crystal, symmetry, case, method, remark, result
Si₂H₆ adsorbed on the Ir(211) surface precovered with 12.8 × 10^14 F atoms/cm², -, surface cell area 1.09 nm², optB88-vdW//rev-vdW-DF2, "the same calculation in rev-vdW-DF2 missed its lab check on clean surfaces; the layer rearranges into a higher form than its reference, and a lower one may exist; a pose with a barely broken bond is lower; an adsorbed state may be short-lived; it may split as it lands", E_ad (negative = bound) -1.04 eV
SiCl₃N(C(CH₃)(NCH₃))(CH₃)(ads) → Me-amd(ads) + SiCl₃(ads) on NiSi(010) with Ni/Si termination (axes b < a < c), -, "Me-amd: N,N'-dimethylacetamidinate", harmonic transition-state theory on rev-vdW-DF2, "this method missed its lab check on barriers; a lower, chelated state may have been missed; the saddle is mainly another motion than the bond's breaking", lg(k_fwd/s⁻¹) at 200 °C 1.1; lg(k_fwd/s⁻¹) at 300 °C 3.2; lg(k_fwd/s⁻¹) at 400 °C 4.6
amorphous gallium-zinc oxide (1:5 Ga:Zn), -, "O atom (bonded to 3 Zn; 3.16 Å from the defect) at interstitial H (charge -1; as a hydroxyl; nearest metals Ga at 2.4 Å, Zn at 2.6 Å, Zn at 2.7 Å, Zn at 2.8 Å and Zn at 2.8 Å)", LAK on r2SCAN geometries, "such values missed their lab check; a learned potential made the glass; metals trap two of the electrons, and in HSE06 such forms are almost never as stable as charge +1; includes a lasting rearrangement of the glass", ¹⁷O quadrupole coupling constant (C_Q) 3.64 MHz
6-atom Pd cluster on α-cristobalite SiO₂(101) at 4.9 F nm⁻², -, "lowest-energy isomer identified, without surface reaction", HSE06+D3(BJ)//r2SCAN+rVV10, the same calculation in r2SCAN+rVV10 missed its lab check; an atom lies within the surface, cluster binding energy per atom vs. separated adatoms on the surface (positive = bound) 1.28 eV
N₂H₄* → NH₂NH* + H* on Mo(321) precovered with 6.3 I/nm², -, surface cell area 1.11 nm², RPBE//rev-vdW-DF2, "the barrier may be too high, as the path starts above the reactants' lowest state; any barrier to entering the layer is left out", TS energy vs. gas-phase reactant 0.36 eV
vacant O site near the interface of the Hf₀.₅Zr₀.₅O₂/SiO₂ stack on the (001) face of Si, -, "Si(001)/a-SiO₂, lower interface (#4), 2.6 Å into the SiO₂, bonded to 2 Si", HISS, one site in one model; shallow levels aren't counted; includes a wider rearrangement of the stack, charge state of lowest formation energy with E_F at the silicon valence band edge 2 e; q at E_F = E_CBM of Si 0.00 e
"Si0.5Ge0.5(100)-(2×1), with one H on each dimer atom", -, "band of the antisymmetric deformation of CH3 bonded to N (the higher in wavenumber of 2 such; 3 modes per cell) at the reacting site after the step Si-H* + Hf(NEtMe)4 → Si-Hf(NEtMe)3* + HNEtMe, 1.2 nm² cell", DFT-PBEsol, one random arrangement of the alloy; the product may have lower forms, intensity-weighted mean harmonic frequency 1430 1/cm
β-Si₃N₄(0001) surface terminated with 6.0 NH₂ and 6.0 NH per nm², -, "band of the C-H stretch of CH3 bonded to N (mixed with the symmetric C-H stretch of CH3 bonded to N; the lower in wavenumber of 2 such; one mode per cell) at the reacting site before the step N-Hf(NH2)(NMe2)2* + NH3 → N-Hf(NH2)2(NMe2)* + HNMe2 (earlier: Hf(NMe2)4 binds at N-H and loses NMe2 as HNMe2, then NH3 replaces the grafted group's NMe2 with NH2, releasing HNMe2), cell area 1.5 nm²", DFT-PBEsol, not checked against measurements, "integrated IR absorption intensity per cell, polarised along the surface normal 53 km/mol"
monoclinic ZrO2, P21/c, "Co on Zr's site, charge -1, spin 2, about C1 symmetry, nucleus: O with 1 Co at 1.95 Å and 2 Zr at 2.08 to 2.14 Å, 1.95 Å from the atom with the most spin", DFT-HSE06, -, ¹⁷O isotropic hyperfine coupling constant -17.3 MHz; electron–nuclear dipolar coupling constant T for ¹⁷O (A∥ = A_iso + 2T) 3.63 MHz; e²qQ/h for ¹⁷O -2.76 MHz; electric field gradient asymmetry parameter 0.31; Voronoi spin population of the atom 0.160 electrons; s-projected spin magnetization within the atom's PAW sphere 0.009 electrons
O-site N dopant in amorphous InGaZnO (In/Ga/Zn = 1/1/4), -, -, DFT-HSE06, "a learned potential made the glass; not checked against measurements, and a related check on crystals missed; a single hole may be bound too weakly", standard deviation among sites of the thermodynamic charge transition level (+1/0) 0.43 eV; site-to-site standard deviation of the charge transition level ε(+1/0) relative to the VBM 0.41 eV
gas-phase ligand exchange Ti(N(CH3)2)2Cl2 + Si2H6 → TiH(N(CH3)2)Cl2 + CH3N(CH3)SiH2SiH3, -, -, ωB97M-V//ωB97X-D3(BJ), not checked against measurements, H(products) − H(reactants) at 298 K 79.3 kJ/mol; ΔG of reaction at 100 °C and 1 bar 67.6 kJ/mol; ΔG of reaction at 200 °C and 1 bar 64.4 kJ/mol; ΔG of reaction at 300 °C and 1 bar 61.3 kJ/mol; ΔG of reaction at 400 °C and 1 bar 58.2 kJ/mol
t-hafnium dioxide, -, hafnium-site lanthanum (La_Hf), DFT-HSE06, not checked against measurements, most positive stable charge 1 e; lowest stable charge state -2 e
"Sn interstitial in hydrogenated amorphous silicon (a-Si:H, 10 at.% H)", -, E_F at midgap, HSE06 on r2SCAN geometries, not checked against measurements; a learned potential made the glass; no lower charge was tried, equilibrium charge state 0.00 e
CaSi₂ (calcium disilicide), R-3m, V_Ca-V_Si divacancy, DFT-r2SCAN, not checked against measurements; uses lower magnetic states in which it wasn't relaxed; the path runs obliquely to this direction, activation volume of migration in the basal plane 2.4 Å³; harmonic TST attempt frequency (Vineyard) for basal-plane hops 3.2 THz; absolute value of the imaginary vibrational frequency at the transition state for diffusion within the basal plane 1.0 THz
bare Pt(111), -, "one impact of a neutral 4 eV Xe atom, incident at 45° from the normal, on a line that passes 0.89 Å from Pt at the top and 1.11 Å from Pt at the top, slab at 0 K, at the moment of the greatest force on the projectile", r2SCAN+rVV10 on r2SCAN geometries, "not checked against measurements; one trajectory, not a mean", potential energy referenced to the undisturbed surface and a distant projectile 1.62 eV
"Be-Zr co-doped h-BN-like GaN (8.33% Be, 8.33% Zr of cation sites), constrained to be planar", -, "relaxed lattice parameters and positions (zero stress), one Ga₄₀Be₄Zr₄N₄₈ SQS, no configurational averaging", DFT-PBEsol, not checked against measurements, a-axis length 3.303 angstrom; lattice constant c 4.762 angstrom
amorphous phase of La₂Si₂O₇, -, "reaction La-O + HCl → La-Cl + H-O of one molecule with one La-O bond, at one 2.43 Å bond chosen for a low-lying TS, where the attacked La has 9 O neighbors and the leaving O has 1 Si and 2 La, at 103° and 110° to the bond", rev-vdW-DF2 on r2SCAN+rVV10 geometries, the same calculation in r2SCAN+rVV10 missed its lab check on reaction energies; a learned potential made the glass; other bonds change too; the search is unsure in glasses with a metal; the molecule falls apart with no barrier; the attacked bond doesn't fully break, reaction energy relative to the gas-phase molecule and the pristine glass (negative = exothermic) -1.24 eV
gas-phase reaction Al(acac)Cl2 → Al(CH3)Cl2 + CH3C(O)CHCO, -, acac: acetylacetonate, transition-state theory on r2SCAN-D4//PBE0-D3(BJ) with Lindemann falloff, "the same calculation in ωB97M-V missed its lab check on main-group rates; the saddle lies below the separated products; a bond opens before this saddle, over an unknown barrier", decadic logarithm of the maximum rate coefficient in s⁻¹ at 300 °C in 100 Pa of N₂ -11.3
reaction Al(iPr-amd)I2* → Al(iPr-amd)I* + I* on Al/Cu-terminated η2-CuAl(001) (axes b < c < a), -, "iPr-amd: N,N'-diisopropylacetamidinate", r2SCAN+rVV10//rev-vdW-DF2, this method puts whole depositions too far uphill, energy of reaction with all species adsorbed separately -0.44 eV
single In adatom at a square-microfacet (A-type) step on the Ru(0001) surface, -, -, DFT-PBEsol, the same calculation in r2SCAN+rVV10 missed its lab check on metal adatoms, "E_ads at the step foot (vs. free atom, negative = bound) -4.463 eV"
4H-silicon carbide, -, "arsenic–carbon defect pair (As_Si–Cᵢ), 4H polytype, charge 0, Cs symmetry, local vibrational mode: the highest of 2, mainly a stretch of C-C", DFT-r2SCAN, -, harmonic wavenumber ν̃ 1438 1/cm; harmonic frequency with ¹³C substituted for ¹²C at the defect C atom 1407 1/cm; harmonic frequency with one ¹²C atom 1.40 Å from the defect's C replaced by ¹³C 1415 1/cm
"Si₃H₈* → SiH₃SiHSiH₃* + H* on NiSi₂(111), Si-terminated, 1.7 PF₃ nm⁻² precoverage", -, surface cell area 1.15 nm², rev-vdW-DF2, this method missed its lab check on clean surfaces' barriers; an adsorbed state may be short-lived, reverse barrier referenced to the products adsorbed separately 1.48 eV
substitutional As on the Ga site near the interface of Al₂O₃ on cation-terminated In₀.₅Ga₀.₅As(001), -, "9.3 Å into the In0.5Ga0.5As from interface 2, the lower cation-terminated (001) face of In0.5Ga0.5As against Al2O3, at a site bonded to 4 As", DFT-HSE06, one site in one model; this method missed its lab check, vertical CTL from q = +2 to q = +1 with respect to the In₀.₅Ga₀.₅As VBM 0.33 eV; E_relax after vertical transition (+2 → +1) 0.19 eV; vertical CTL from q = +1 to q = +2 with respect to the In₀.₅Ga₀.₅As VBM -0.05 eV; E_relax after vertical transition (+1 → +2) 0.19 eV; mass-weighted distortion ΔQ (+2/+1) 2.2 amu^½ Å
amorphous gallium-zinc oxide (2:1 Ga:Zn), -, "O atom (bonded to 2 Ga and 1 Zn; 2.66 Å from the defect) at an O vacancy holding one H (charge +1; as H on metal; the missing O was bonded to 2 Ga and 2 Zn; nearest metals Ga at 2.2 Å, Zn at 2.4 Å, Ga at 2.4 Å, Zn at 2.6 Å and Ga at 3.5 Å)", DFT-r2SCAN, "not checked against measurements; a learned potential made the glass; without the cell's charged background, about 0.2 eV higher per unit of positive charge; with the core hole its sign may differ", initial-state O 1s core-level shift (CLS) from the mean O binding energy in the defect-free film 0.54 eV; change in the atom's initial-state O 1s binding energy on introducing the defect 0.29 eV